Calculated properties

With r²SCAN, we obtain for a Zn atom (neighbours O at 1.94, 1.97 and 2.20 Å; H at 1.61 Å; nearest metal Zn at 2.76 Å; 1.61 Å from the defect) at interstitial H (charge -1; as H on metal; nearest metals Zn at 1.6 Å, In at 1.9 Å, Zn at 2.7 Å, Zn at 3.0 Å and Zn at 3.1 Å) in In-Zn-O in the amorphous phase (In:Zn at. ratio 1:3) (remark: not checked against measurements; a learned potential made the glass; usually not the lowest form at this charge; without the cell's charged background, about 0.2 eV higher per unit of positive charge; with the core hole its sign may differ) a Zn 1s BE shift (initial state only) vs. mean Zn BE of the defect-free film of 0.67 eV and an initial-state contribution to the Zn 1s binding energy shift, referenced to the same atom with no defect present of 0.35 eV.

Calculations on a lone Ta adatom on 3% biaxially compressed Cu(100) with r2SCAN+rVV10 (remark: functionals disagree on its spin) yield an adatom–Cu bond length (shortest) at the lowest-barrier diffusion transition state of 2.35 Å, a Δz from the clean surface's topmost atom, at the saddle point of the hop with the lowest activation energy of 1.76 Å, a net Bader charge at the saddle point of the lowest-energy hopping path of 0.62 e and an abs(μ_spin) on the adatom (Hirshfeld, easiest-hop saddle) of 1.96 μ_B.

Calculations on a near-interfacial As-centered dangling bond in Al₂O₃-on-In₀.₅Ga₀.₅As(110) (back-bond atoms: 2 Ga, 1 In) (1.1 Å into the In0.5Ga0.5As from interface 2, the lower (110) face of In0.5Ga0.5As against Al2O3, total charge 0, reaction: As-H + HF → As-F + H2) with r²SCAN (remark: one path at one site in one model; an end point may not be fully relaxed; more than one step, with one saddle converged; the path dips below its start; the path dips below its end; only H's modes are counted; not checked against measurements) yield a zero-point energy correction to the forward activation energy, with hydrogen of -0.094 eV, a ZPE(TS) − ZPE(initial state), D isotope of -0.067 eV, a zero-point correction to the reverse barrier with hydrogen of -0.002 eV, a ΔZPE of the reverse barrier with deuterium of -0.002 eV, a ΔZPE of reaction for H of -0.092 eV and a ZPE correction to the reaction energy (D) of -0.065 eV.

With r2SCAN+rVV10, we obtain for the etch step *Al + *OH + HCl(g) + H2O(g) → *Al-Cl + H2O(g) + H2O(g) (HCl turning OH into H2O, with H2O as the proton's relay) on OH/H₂O-terminated AlN(0001) (3:1 ratio, all topmost Al sites occupied) (simulation box with 1.00 nm² in-plane area) (remark: one edge is a state of the slab's back; the polar slab has an unscreened field; the surface is metastable, as it has a lower form) a slab HOMO energy vs. vacuum before the reaction step of -6.93 eV and a pre-reaction lowest unoccupied energy level of the slab with respect to vacuum of -3.46 eV.

Calculations on the Ba_Hf–Ba_Hf pair in baddeleyite-type HfO₂ (charge 0, on the O site with 3 Hf at 2.04 to 2.14 Å, atom: Ba with 10 O at 2.34 to 3.25 Å, part of the defect) with HSE06 ΔSCF on r2SCAN geometries (remark: such values missed their lab check, which had only other elements) yield a Ba 3d BE shift referenced to the barium-on-hafnium defect with charge -2 of 2.09 eV.

With transition-state theory on ωB97M-V//r2SCAN+rVV10, we obtain for the etch step (*O)SiF3 + HF(g) → *OH + SiF4(g) (HF breaking the last Si-O back bond; once the site has reacted with 2 HF) on amorphous SiO₂ with an OH coverage of 4.1 nm⁻² (site with one Si atom initially bonded to three F (1.56, 1.57, 1.57 Å) and one O (1.60 Å), 1.45 nm² surface cell) (remark: r2SCAN+rVV10 missed its lab check on barriers; a lower path may exist; one patch of a glass that a learned potential made; one site of one small amorphous model; the surface is metastable, as it has a lower form) a log10 of the surface reaction rate constant in s⁻¹ at 25 °C, from the adsorbed state of -10.4, a log10 of the surface reaction rate constant in s⁻¹ at 250 °C, from the adsorbed state of -0.7 and a log10 of the surface reaction rate constant in s⁻¹ at 600 °C, from the adsorbed state of 4.4.

With RPBE on rescaled r2SCAN geometries, we obtain for the interstitial-substitutional O-S pair (S on the Ru site) in Ru (space group P6₃/mmc) (96-site supercell, pair distance 3.34 Å, no shared host neighbors, O coordinated to 4 Ru) (remark: not checked against measurements; the interaction reaches far, so further shells and periodic images may matter) an Eb (positive if bound) of 0.328 eV.

With RPBE//rev-vdW-DF2, we obtain for the reaction ZrCpCl3* → ZrCpCl2* + Cl* on Si-terminated ZrSi2(021) (axes c < a < b) (remark: the barrier may be too low, as DFT didn't follow the whole path) an ETS relative to the gas-phase reactant of 0.26 eV.

Calculations on a Si_Y center in cubic Y₂O₃ (charge +2, spin 1/2, on the Y site with 6 O at a mean 2.28 Å, about C1 symmetry, nucleus: Y with 6 O at 2.19 to 2.43 Å, 2.31 Å from the atom with the most spin) with HSE06 yield an integrated spin magnetization in the atom's Voronoi volume of -0.006 electrons, a PAW-sphere s spin population of the atom of -0.001 electrons, a l = 1 component of the spin population in the atom's PAW sphere of -0.004 electrons, a d contribution to the site's PAW-sphere spin magnetisation of -0.007 electrons and a f-orbital spin population in the atom's PAW sphere of 0.001 electrons.

With r²SCAN, we obtain for a Cd_Al center in zinc-blende AlP a no. of unpaired electrons for defect charge 0 of 1 and a no. of unpaired electrons for defect charge -1 of 0.0.

With HSE06 on r2SCAN geometries, we obtain for an extra Sc atom in fluorosilicate glass (SiOF) with 7% F (charge +1, Fermi level at mid-gap, mean over cells' lowest sites) (remark: not checked against measurements; the glass is a bond-switching model) an incorporation energy relative to an isolated Sc atom of -4.63 eV.

With HSE06 ΔSCF on r2SCAN geometries, we obtain for a Ga atom (with a share of the trapped electrons; neighbours O at 1.89, 1.92 and 2.08 Å; nearest metal Ga at 2.54 Å; 1.28 Å from the defect) at an O vacancy with one H 2.9 Å away (charge -1; as H on metal; the missing O was bonded to 3 Ga; the metals nearest to the vacant site are Ga at 1.3 Å, Ga at 1.6 Å, Ga at 2.6 Å, Ga at 3.5 Å and Ga at 3.5 Å) in Ga₂O₃ with an amorphous structure (remark: not checked against measurements; a learned potential made the glass; metals trap two of the electrons; without the cell's charged background, about 0.2 eV higher per unit of positive charge) a Ga 2p XPS binding energy shift vs. the mean over Ga atoms in the defect-free film of -0.42 eV.

Calculations on a Cu_Ge center in Ge-I (at the measured lattice, charge -2, spin 1/2, about Cs symmetry, nucleus: Ge with 4 Ge at 2.45 to 2.46 Å, 2.46 Å from the atom with the most spin, mean of 2 alike) with r2SCAN on HSE06 geometries (remark: probably depends on the cell's size; sensitive to the k-mesh; the isotropic part lacks core polarization) yield a ⁷³Ge isotropic HF parameter a of -7.69 MHz and a ⁷³Ge axial hyperfine parameter b (defined by A∥ = a + 2b) of -1.45 MHz.

With r²SCAN, we obtain for V_Ge near the interface of HfO₂/SiO₂ on Si₀.₇₅Ge₀.₂₅(001) strained to Si (3.1 Å into the Si0.75Ge0.25 from interface 4, the lower (001) face of Si0.75Ge0.25 against SiO2, at a site bonded to 2 Ge + 2 Si, Fermi level at the VBM of Si0.75Ge0.25, against Ge) (remark: one site in one model; not converged with the cell's size; not checked against measurements) a defect formation energy in charge state +1 of 3.01 eV, a defect formation energy in charge state 0 of 2.90 eV, a defect formation energy in charge state -1 of 3.08 eV and a defect formation energy in charge state -2 of 3.51 eV.

Calculations on a free-standing 1.06 nm diameter [001] nanowire of TiSi (space group Pnma) (30 atoms per repeat, as Ti15Si15) with PBEsol on rescaled r2SCAN geometries (remark: this method missed its lab check on elements' work functions) yield a work function Φ of 4.22 eV.

With r²SCAN, we obtain for a Zn atom (bonded to 4 O; 3.16 Å from the defect) at interstitial H (charge -1; as H on metal; nearest metals In at 1.8 Å, In at 1.9 Å, Zn at 2.9 Å, Zn at 3.0 Å and Zn at 3.2 Å) in In-Zn-O in the amorphous phase (In:Zn at. ratio 1:1) (remark: not checked against measurements; a learned potential made the glass; usually not the lowest form at this charge; without the cell's charged background, about 0.2 eV higher per unit of positive charge; with the core hole its sign may differ) a Zn 1s BE shift (initial state only) vs. mean Zn BE of the defect-free film of 0.53 eV and an initial-state contribution to the Zn 1s binding energy shift, referenced to the same atom with no defect present of -0.14 eV.

Calculations on the breaking of the Si-N bond in a cluster model of SiBN, Si(NH₂)₃-NHBH₂, on reaction with HF₂⁻ in the aqueous phase (3 additional explicit water molecules, 1 M etchant, associative mechanism) with ωB97M-V/SMD//B3LYP-D4 (remark: this method missed its lab check) yield a G_rel of the Si–F bond-forming, H-transfer transition state TS1 (25 °C, zero at separated reactants) of 52.3 kJ mol⁻¹, a free energy of the adduct intermediate relative to the isolated reactants at 25 °C of 47.0 kJ mol⁻¹ and a ΔG(TS2, Si–N cleavage + H transfer) vs. separated reactants at 25 °C of 60.2 kJ mol⁻¹.

Calculations on F diffusion from a deeper to a shallower site at Si/Ti-terminated Ti₅Si₃(0001) (2 F adatoms per cell (4.2 nm⁻²), the most weakly bound one resurfacing from its preferred site at most 2.15 Å deep to its preferred surface site while the rest remain adsorbed) with rev-vdW-DF2 + harmonic transition-state theory (remark: not checked against measurements; run without spin, though it may be magnetic; the saddle leads to a state with another adatom moved) yield a log10 k (k in s⁻¹) at 200 °C of 3.0, a log10 k (k in s⁻¹) at 300 °C of 4.6 and a log10 k (k in s⁻¹) at 400 °C of 5.8.

Calculations on a Ga atom (bonded to 4 O; 1.76 Å from the defect) at an O vacancy (charge +2; the missing O was bonded to 2 In and 1 Ga; nearest metals Ga at 1.8 Å, In at 2.4 Å, In at 2.6 Å, Zn at 3.2 Å and In at 3.5 Å) in amorphous mixed oxide of indium, gallium and zinc in the atomic proportions 5:1:6 with HSE06 on r2SCAN geometries (remark: such values missed their lab check; a learned potential made the glass) yield a ⁷¹Ga C_Q of -15.2 MHz.

Calculations on an O_Si center in diamond cubic Si (spin magnetic moments of 0 and 1 μB in charge states 0 and -1, respectively) with HISS (remark: it has rearranged away from the named sites) yield a mass-weighted atomic displacement between the relaxed 0 and -1 charge states of 2.47 amu^½ Å and a ΔR_max between charge states 0 and -1 of 0.22 Å.

Calculations on near-interface oxygen vacancy in a-La₂O₃/a-HfO₂ (a-La₂O₃ side, 4.5 Å from interface 2, site with 4 La nearest neighbors) with HSE06 (remark: one site in one model; shallow levels aren't counted; a lower structure may be missing) yield a most stable defect charge state with the Fermi energy at the amorphous La₂O₃ valence-band edge of 2 e and an equilibrium charge state at EF = EC in a-La₂O₃ of 0.00 e.

Calculations on an ordered monolayer of the thiol C4H10S (R-SH → RS* + ½ H2, R = butyl) on bare Pd(111) surface (1-molecule cell, 5.09 molecules/nm²) with BEEF-vdW on rev-vdW-DF2 geometries (remark: not checked against measurements; r2SCAN+rVV10's magnetism here may be an artefact) yield a monolayer formation energy per molecule from the uncoated substrate and the vapor (negative values favorable) of -1.14 eV and a bare-surface work function Φ0 of 5.48 eV.

With HSE06, we obtain for Au on Ge's site in rutile GeO2 (space group P42/mnm) (in its lowest form at each charge) (remark: the supercell may bias an open shell's anisotropy; not checked against measurements) a P_min (q = 0), lowest principal value of the elastic dipole tensor Pij (P > 0 for expansion) of 9.6 eV, an intermediate principal elastic dipole component, charge 0 (sign convention: positive = expansive) of 15.5 eV and a maximum eigenvalue of the elastic dipole tensor Pij for q = 0 (positive = expansive) of 20.0 eV.

With TASK, we obtain for defect complex of C_O and F near the interface of amorphous Al₂O₃ on amorphous InGaZnO₄ (a-InGaZnO₄ side of interface 1, d = 1.2 Å) (remark: one site in one model; a metastable level in HSE06; the glass itself may hold the carrier; the defect moves or rebonds away from this site; includes a wider rearrangement of the stack; its depth differs with its charge; the same calculation in HSE06 missed its lab check) a defect level (+1/0) above EV of a-InGaZnO₄ of 1.69 eV.

Calculations on a C atom (bonded to 3 H and Ga; C-Ga 2.00 Å; one of 2 alike) of intact adsorbed GaMe3 on OH-terminated m-ZrO₂(-111) (4.5 bridging OH nm⁻²) (at a coverage of 0.75/nm²) with PBEsol ΔSCF on r2SCAN+rVV10 geometries (remark: not checked against measurements; a bond of the surface opens) yield a shift in carbon 1s binding energy from that of carbon bonded to 3 H and Ga in trimethylgallium vapour of -1.77 eV.

Calculations on As-site-doped AlAs (F-43m) with 3.4×10²⁰ Te atoms per cm³ (1.56% of that sublattice) (periodic neutral impurities, r2SCAN lattice of the undoped host, spin-orbit coupling neglected) with r²SCAN (remark: not checked against measurements) yield a doped-to-undoped band velocity ratio at the Fermi surface, corrected for supercell band folding of 1, an unfolded spectral weight at the Fermi level of 97 %, a fraction of the band's weight on tellurium at the Fermi surface of 1.8 % and a contribution of the replaced host atom to the band at the Fermi surface before doping of 0.7 %.

With r2SCAN+rVV10, we obtain for bare Au(111) following oxygen adsorption, 27.5 × 10¹⁴ cm⁻² O added (periodic surface cell, 0.87 nm² in area) (remark: a rebuilt layer, which a real surface needn't reach) a mean Bader charge on the unmodified surface, lifted Au bonded to 4 added O of 0.00 e, a mean q_Bader(Au) after modification, lifted surface Au bonded to 4 added O atoms of 1.08 e, an initial (pre-modification) average length of the surviving Au–Au back bonds of a lifted surface Au that gains 4 O from the added atoms of 2.904 Å and a final (post-modification) average length of the surviving Au–Au back bonds of a lifted surface Au that has gained 4 O from the added atoms of 3.188 Å.

Calculations on the aqueous-phase F⁻ + SiH₃-SiH₃ step cleaving the Si-Si bond (cluster representation of silicon) (1 M etchant, 6 more waters treated explicitly, direct channel with no intermediate adduct, distinct from the lowest-lying path found) with DLPNO-CCSD(T)/CBS//B3LYP-D4 plus ωB97M-V/SMD solvation (remark: this method missed its lab check; rough, as a constrained structure stands in for a saddle) yield a free energy of activation ΔG_act (25 °C, max. rise from reactants or any prior minimum) of 109.2 kJ mol⁻¹.

Calculations on Si3H8 adsorbed on Si-terminated NbSi2(10-12) precovered with 6.5 Br per nm² (1.53 nm² cell) with rev-vdW-DF2 (remark: the surface itself rearranges; an adsorbed state may be short-lived) yield a maximum Si–H bond distance in the adsorbate of 1.50 Å and a r(Si–Si) within the adsorbate of 2.35 Å.

With RPBE//rev-vdW-DF2, we obtain for RhCl(PF₃)₂ on the (211) surface of rhodium precovered with 7.9 NH species per nm² (slab area 1.78 × 10⁻¹⁴ cm² per cell) (remark: the same calculation in rev-vdW-DF2 missed its lab check on clean surfaces; an adsorbed state may be short-lived; it may split as it lands) an adsorbate binding energy (negative = attractive) of -1.16 eV.

Calculations on CH₃C(O)CHCCH₂ on η2-CuAl(001), Al/Cu termination, axes chosen so that b < c < a with detailed balance with unit sticking on rev-vdW-DF2 (remark: this method missed its lab check on binding energies) yield a log₁₀ of the desorption rate coefficient in s⁻¹ at 200 °C of -14.8, a log₁₀ of the desorption rate coefficient in s⁻¹ at 300 °C of -8.9 and a log₁₀ of the desorption rate coefficient in s⁻¹ at 400 °C of -4.8.

With G0W0@ωB97X-D3(BJ)//ωB97X-D3(BJ), we obtain for gaseous MoCp2(OMe) (name: bis(cyclopentadienyl)(methoxo)molybdenum) (remark: not checked against measurements) a binding energy of occupied level 19, counted from the highest, with levels of like energy grouped of 14.4 eV, a binding energy of occupied level 20, counted from the highest, with levels of like energy grouped of 17.6 eV, a binding energy of occupied level 21, counted from the highest, with levels of like energy grouped of 18.0 eV, a binding energy of occupied level 22, counted from the highest, with levels of like energy grouped of 18.3 eV, a binding energy of occupied level 23, counted from the highest, with levels of like energy grouped of 20.8 eV and a binding energy of occupied level 24, counted from the highest, with levels of like energy grouped of 22.6 eV.